Calculated properties

formula & space group & system & method & remark & ΔE$_f$ [eV] \\
\hline
Sr$_5$Cu$_2$O$_8$ & I4/mmm & neutral Sr monovacancy (site 2 of 2), pure-element reservoirs, 45-atom supercell & OFR2 & doubtful: it includes the strain energy of another functional's geometry & 7.2 \\
La$_2$Pd$_4$Ga$_3$Si & C222 & neutral Si on the Ga site (4-fold site), pure-element reservoirs, 30-atom supercell & DFT-HSE06 & doubtful: it includes the strain energy of another functional's geometry & -0.1 \\
V12Al3Sn & Pmmm & neutral Al vacancy (site 1 of 2), 32-atom cell, from the pure elements & DFT (LDA) & doubtful: it includes the strain energy of another functional's geometry & 4.0 \\
In$_4$Al$_3$P$_4$As$_3$ & P1 & neutral P on the Al site (next to 4 P), pure-element reservoirs, 28-atom supercell & SCAN & doubtful: it includes the strain energy of another functional's geometry & 3.3 \\
Nb$_2$CN & Cmc2$_1$ & neutral C on the N site, pure-element reservoirs, 32-atom supercell & DFT-r2SCAN & - & 2.3 \\
NaBaHgSb & F$\bar{4}$3m & neutral Hg monovacancy, pure-element reservoirs, 32-atom supercell & DFT-PBEsol & - & 0.3 \\
Mg$_2$RhIn$_3$ & Pmma & neutral Mg monovacancy (10-fold site), pure-element reservoirs, 24-atom supercell & DFT-PBEsol & - & 1.3 \\
Cd$_5$ZnS$_4$Te$_2$ & P3m1 & neutral S monovacancy (site 1 of 4), pure-element reservoirs, 36-atom supercell & DFT-PBEsol & - & 2.9 \\
Ga$_2$Al$_4$N$_5$P & P3m1 & neutral P on the Al site (site 4 of 4), pure-element reservoirs, 36-atom supercell & DFT-PBEsol & - & 5.2 \\
Rb2VF4 & I4/mmm & neutral F vacancy (next to 2 V), 28-atom cell, from the pure elements & r2SCAN+rVV10 & - & 6.7 \\
Sr$_2$IrRh$_4$Sb$_3$ & P$\bar{4}$m2 & neutral Ir on the Sb site (4-fold site), pure-element reservoirs, 30-atom supercell & DFT-PBEsol & - & 2.3 \\
GeSi7C7Sn & Pmm2 & neutral C interstitial, 32-atom cell, from the pure elements & DFT-r2SCAN & doubtful & 3.1 \\
AuBi$_2$Sb & R$\bar{3}$m & neutral Sb monovacancy, pure-element reservoirs, 28-atom supercell & DFT-r2SCAN & - & 0.5 \\
Zr$_8$C$_4$O$_3$ & C2/m & neutral O monovacancy (site 1 of 2), pure-element reservoirs, 30-atom supercell & DFT-PBEsol & - & 5.1 \\
V$_2$WB$_6$ & P6/mmm & neutral W on the vanadium site, pure-element reservoirs, 27-atom supercell & SCAN & doubtful: it includes the strain energy of another functional's geometry & 2.3 \\
Ta$_2$Nb$_2$MoP$_5$ & P$\bar{6}$m2 & neutral Ta self-interstitial, pure-element reservoirs, 30-atom supercell & DFT-HSE06 & doubtful: it includes the strain energy of another functional's geometry & 7.0 \\